Computed values

Ba2LaInS5 (space group Cmc21) by r2SCAN+rVV10 and r2SCAN => strongest infrared line 186 cm-1, strongest infrared line's intensity 728 km/mol, total infrared intensity 3619 km/mol, highest polar longitudinal frequency 351 cm-1
trigonal YAg₂ScO₄ (space group P3̄m1, No. 164) by r2SCAN => formation energy -2.45 eV/atom
monoclinic CaPO₃ (space group P2₁/c, No. 14), at 600 K by r2SCAN => frequency below which heat is carried in 100 nm grains (50%) 61 cm-1, frequency below which heat is carried in 100 nm grains (90%) 193 cm-1
tetragonal MgZnGeO₄ (space group P4₁22, No. 91), at 600 K by r2SCAN => lattice thermal conductivity 6.0 W/(m K), isotopically pure lattice thermal conductivity 6.0 W/(m K), lattice thermal conductivity in 100 nm grains 3.7 W/(m K), lattice thermal diffusivity 1.6 mm²/s, isochoric heat capacity 3.74 MJ/(m³ K), heat capacity weighted anharmonic linewidth percent of frequency 3.7